Computed values

Crystal & Space group & System & Method & Remark & Result \\
\hline
wurtzite AlN & P63mc & Be on Al's site next to Mg on Al's site, in its lowest form at each charge & DD-r2SCAN & the pair may not be bound; its two charges lie on unlike sites or axes; not checked against measurements & (1−/2−) defect level above the top of the valence band 2.18 eV; shift per unit pressure of the (-1/-2) defect level measured from the valence band edge, ET − EV 3 meV/GPa; pressure coefficient of the (-1/-2) transition level relative to the conduction band, as depth below the CBM 40 meV/GPa \\
alpha-Al₂O₃ & - & Ge_Al, net spin 1 μB at charge -2 and 0 μB at charge -3 & HISS & one charge is never the lowest (negative U); this method missed its lab check & (2−/3−) defect level above the top of the valence band 8.42 eV; (2−/3−) defect level below the bottom of the conduction band 1.02 eV \\
m-ZrO₂ & - & Zrᵢ, net spin 1 μB at charge +3 and 0 μB at charge +2 & HISS & this method missed its lab check & (3+/2+) defect level above the top of the valence band 4.41 eV; (3+/2+) defect level below the bottom of the conduction band 1.72 eV \\
ordered Ga₀.₇₅Al₀.₂₅P & #215 & Znᵢ, an ordered alloy & r2SCAN with HSE06 band edges & a lower state may be missing; the guest may have taken a host atom's site & (2+/0) defect level above the top of the valence band 1.27 eV; (2+/0) defect level below the bottom of the conduction band 1.02 eV \\
InGaZnO₄ & #10 & nearest-neighbor Sn_In–V_Zn pair, with its cations ordered, on the In site with 6 O neighbours at a mean 2.19 Å, net spin 1 μB at charge 0 and 0 μB at charge -1 & hybrid DFT (HSE06) & one charge is never the lowest (negative U) & (0/1−) defect level above the top of the valence band 0.85 eV; (0/1−) defect level below the bottom of the conduction band 2.17 eV \\
ZnSe & - & Er_Zn & DD-RSH-CAM + a hydrogenic model with r2SCAN's band mass & this method missed its lab check; 4f levels left out & (1+/0) defect level above the top of the valence band 3.06 eV; (1+/0) defect level below the bottom of the conduction band 0.02 eV \\
Si₂N₂O & #36 & nearest-neighbor B_Si–C_N pair, in its lowest form at each charge & DFT (r2SCAN) & the pair may not be bound; its two charges lie on unlike sites or axes; not checked against measurements & (1−/2−) defect level above the top of the valence band 3.45 eV; shift per unit pressure of the (-1/-2) defect level measured from the valence band edge, ET − EV 26 meV/GPa; pressure coefficient of the (-1/-2) transition level relative to the conduction band, as depth below the CBM 41 meV/GPa \\
interstitial Ir in amorphous Ta₂O₅ & - & mean over cells' lowest sites & DFT (r2SCAN) & not checked against measurements; a learned potential made the glass & (3+/2+) defect level above the top of the valence band 1.94 eV; (2+/1+) defect level above the top of the valence band 1.95 eV; (1+/1−) defect level above the top of the valence band 2.65 eV \\
rutile GeO₂ & #136 & Be_Ge & r2SCAN with HSE06 band edges & may be too deep; the host's gap may be too narrow; the carriers probably lie mostly on the host's atoms & (0/1−) defect level above the top of the valence band 0.10 eV; (0/1−) defect level below the bottom of the conduction band 3.66 eV; (1−/2−) defect level above the top of the valence band 1.43 eV; (1−/2−) defect level below the bottom of the conduction band 2.33 eV \\
diamond cubic Si & Fd-3m & Sb on Si's site next to interstitial C, in its lowest form at each charge & DD-r2SCAN & - & (0/1−) defect level above the top of the valence band 1.03 eV; shift per unit pressure of the (0/-1) defect level measured from the valence band edge, ET − EV -14 meV/GPa; pressure coefficient of the (0/-1) transition level relative to the conduction band, as depth below the CBM -3 meV/GPa \\
interstitial Mo in amorphous GeS₂ & - & mean over cells' lowest sites & DFT (r2SCAN) & not checked against measurements; a learned potential made the glass; the guest binds to a flaw of the glass in some cells; inside a band & (4+/3+) defect level above the top of the valence band -0.87 eV; (3+/1+) defect level above the top of the valence band -0.22 eV \\
B-Nb₂O₅ & #15 & Crᵢ & DD-RSH-CAM & a lower state may be missing; less sure for a partly filled d or f shell; a charge may not be stable; this method missed its lab check & (3+/2+) defect level above the top of the valence band 4.21 eV; (3+/2+) defect level below the bottom of the conduction band 0.61 eV; (2+/1+) defect level above the top of the valence band 4.28 eV; (2+/1+) defect level below the bottom of the conduction band 0.53 eV \\
antiferroelectric PbZrO₃ & - & Mnᵢ & r2SCAN with HSE06 band edges & a lower state may be missing; less sure for a partly filled d or f shell; the host's gap is unsure & (4+/3+) defect level above the top of the valence band 0.73 eV; (4+/3+) defect level below the bottom of the conduction band 3.12 eV; (3+/2+) defect level above the top of the valence band 2.51 eV; (3+/2+) defect level below the bottom of the conduction band 1.34 eV \\
tetragonal SrTiO₃ & - & Os_Ti, net spin 2 μB at charge +2 and 3 μB at charge +1 & DD-r2SCAN & depends on the cell's size; may include a distortion of the host itself & (2+/1+) defect level above the top of the valence band 1.39 eV; (2+/1+) defect level below the bottom of the conduction band 2.36 eV \\
hexagonal La₂O₃ & #164 & vanadium atom occupying a lanthanum lattice site, net spin 3 μB at charge -1 and 4 μB at charge -2, in a metastable form at charge -2 & DFT (r2SCAN) & the host itself traps this carrier about as well; this method missed its lab check & (1−/2−) defect level above the top of the valence band 4.12 eV; (1−/2−) defect level below the bottom of the conduction band 0.10 eV \\
cubic boron monoarsenide & F-43m, cubic & Cu substitutional on B, in its lowest form at each charge & hybrid DFT (HSE06) & not checked against measurements & (1−/2−) defect level above the top of the valence band 1.00 eV; shift per unit pressure of the (-1/-2) defect level measured from the valence band edge, ET − EV 1 meV/GPa; pressure coefficient of the (-1/-2) transition level relative to the conduction band, as depth below the CBM -7 meV/GPa \\
monoclinic HfO2 & P21/c & Al on Hf's site next to a vacancy of O, on the O site with 3 Hf neighbours at a mean 2.08 Å, net spin 1 μB at charge +2 and 0 μB at charge +1, in a metastable form at charge +1 & hybrid DFT (HSE06) & - & (2+/1+) defect level above the top of the valence band 0.59 eV; (2+/1+) defect level below the bottom of the conduction band 5.13 eV \\
GaP & - & Pᵢ, net spin 1 μB at charge 0 and 0 μB at charge -1 & HISS & this method missed its lab check & (0/1−) defect level above the top of the valence band 1.48 eV; (0/1−) defect level below the bottom of the conduction band 1.06 eV \\
2H-MoSe2 & P63/mmc & Ba on Mo's site & DD-RSH-CAM & not converged with the cell's size; a charge may not be stable & (1+/0) defect level above the top of the valence band 0.10 eV; (1+/0) defect level below the bottom of the conduction band 1.29 eV; (0/1−) defect level above the top of the valence band 0.28 eV; (0/1−) defect level below the bottom of the conduction band 1.10 eV \\
YAG (Y3Al5O12) & Ia-3d & interstitial Ni & DD-RSH-CAM & a lower state may be missing; less sure for a partly filled d or f shell; the carriers may be the host's own; a charge may not be stable; the host's gap may be too wide; this method missed its lab check & (4+/3+) defect level above the top of the valence band 0.64 eV; (4+/3+) defect level below the bottom of the conduction band 7.44 eV \\
α-AlF3 & R-3c & O on F's site & hybrid DFT (HSE06) & a charge may not be stable; the carriers may be the host's own; the host's gap may be too narrow; not checked against measurements & (2+/1+) defect level above the top of the valence band 0.28 eV; (2+/1+) defect level below the bottom of the conduction band 10.26 eV \\
galena (PbS) & - & Cᵢ & r2SCAN+rVV10 with HSE06 band edges & a lower state may be missing; spin-orbit coupling matters here, and is left out; a charge may not be stable; this method missed its lab check & (4+/1+) defect level above the top of the valence band 0.20 eV; (4+/1+) defect level below the bottom of the conduction band 0.60 eV \\
interstitial Au atom in amorphous hydrogenated silicon nitride, a-SiN:H, containing 20 at.% H & - & mean over cells' lowest sites & DD-PBE0 on r2SCAN geometries & not checked against measurements; the glass is a bond-switching model; the guest binds to a flaw of the glass in some cells & (3+/1+) defect level above the top of the valence band 1.13 eV; (1+/1−) defect level above the top of the valence band 3.26 eV \\
luzonite-type Ga₀.₇₅Al₀.₂₅As & - & Se_As, an ordered alloy & DD-RSH-CAM + a hydrogenic model with r2SCAN's band mass & this method missed its lab check & (1+/0) defect level above the top of the valence band 1.89 eV; (1+/0) defect level below the bottom of the conduction band 0.00 eV \\
rhombohedral BaTiO₃ & - & Sr_Ti & hybrid DFT (HSE06) & the host's gap is unsure & (0/2−) defect level above the top of the valence band 1.06 eV; (0/2−) defect level below the bottom of the conduction band 3.10 eV \\
GaN & - & nearest-neighbor Sn_Ga–Hᵢ pair, net spin 1 μB at charge +1 and 0 μB at charge 0, in a metastable form at charge 0 & DFT (r2SCAN) & one charge is never the lowest (negative U); this method missed its lab check & (1+/0) defect level above the top of the valence band 1.57 eV; (1+/0) defect level below the bottom of the conduction band 0.80 eV \\
Mg3CdTe4 & P-43m & Nb on Cd's site, an ordered alloy & hybrid DFT (HSE06) & spin-orbit coupling matters here, and is left out; less sure for a partly filled d or f shell; the host's gap may be too narrow & (1+/0) defect level above the top of the valence band 1.85 eV; (1+/0) defect level below the bottom of the conduction band 0.90 eV \\
bixbyite In₂O₃ & #206 & Te_O, net spin 1 μB at charge +1 and 0 μB at charge 0 & DD-r2SCAN & one charge is never the lowest (negative U) & (1+/0) defect level above the top of the valence band 2.53 eV; (1+/0) defect level below the bottom of the conduction band 0.99 eV \\
ordered In₀.₂₅Al₀.₇₅P & #215 & Ir_In, an ordered alloy & r2SCAN with HSE06 band edges & spin-orbit coupling matters here, and is left out; less sure for a partly filled d or f shell; the host's gap may be too narrow & (2+/1+) defect level above the top of the valence band 0.44 eV; (2+/1+) defect level below the bottom of the conduction band 1.96 eV; (1+/0) defect level above the top of the valence band 1.06 eV; (1+/0) defect level below the bottom of the conduction band 1.34 eV; (0/1−) defect level above the top of the valence band 1.48 eV; (0/1−) defect level below the bottom of the conduction band 0.92 eV \\
α-quartz SiO₂ & #154 & nearest-neighbor F_O–V_O pair, net spin 0 μB at charge +1 and 1 μB at charge 0 & hybrid DFT (HSE06) & - & (1+/0) defect level above the top of the valence band 5.02 eV; (1+/0) defect level below the bottom of the conduction band 2.80 eV \\
C & Fd-3m & Se on C's site, net spin 0 μB at charge 0 and 1 μB at charge -1, in a metastable form at charge 0 & hybrid DFT (HSE06) & - & (0/1−) defect level above the top of the valence band 5.21 eV; (0/1−) defect level below the bottom of the conduction band 0.08 eV \\
orthorhombic Sb2Se3 & Pnma & As on Se's site, on the 4c site with 5 Sb neighbours at a mean 3.00 Å & hybrid DFT (HSE06) & an unsure finite-size correction; not checked against measurements & (5+/1−) defect level above the top of the valence band 0.47 eV; (5+/1−) defect level below the bottom of the conduction band 0.98 eV \\